DFT results

Calculations on monoclinic MoCrO5S (Pm) with PBE (remark: doubtful: it includes the strain energy of another functional's geometry) yield an enthalpy of formation of -1.46 eV/atom. Calculations on a neutral vacancy on the Li sublattice (V(Li)) (2-fold site) in alpha-Li3N (32-atom cell, N-rich) with PBEsol yield a formation energy of 2.31 eV. With PBEsol, we obtain for tetragonal Ge5SiN8 (I-4) a lattice parameter along the a axis of 6.769 Å and a lattice parameter c of 6.711 Å. With r²SCAN, we obtain for a tetragonal LaVO4(110) slab (5.3 Å film) an EA of 3.70 eV. Calculations on a tetragonal LiMnAs(100) slab (P4/nmm) (3.8 Å film) with PBE (remark: not the ground state) yield a net spin moment of 1.09 Bohr magnetons per atom. Calculations on S at the Se position (S(Se)) in rhombohedral BiSbSeTe2 (R3m) (1 in 7) with rSCAN yield a theoretical largest gap near EF of 0.212 eV and a theoretical highest occupied to lowest unoccupied eigenvalue gap of 0.212 eV. With PBE, we obtain for Ga at the Ge position (Ga(Ge)) (3-fold site) in trigonal SnGe2SeTe2 (P3m1) (1 in 8) a substitution energy of -0.11 eV. Calculations on Zn at the Al position (Zn(Al)) in orthorhombic AlTaO4 (Cmmm) (1 in 4) with r²SCAN yield a lattice parameter along the a axis of 6.409 Å, a length of lattice vector b of 6.571 Å, a lattice parameter c of 3.018 Å, a ⟨d⟩ from the doped site to its 6 NNs of 2.067 Å and an atomic volume change ΔΩ/Ω0 of 2.523 %.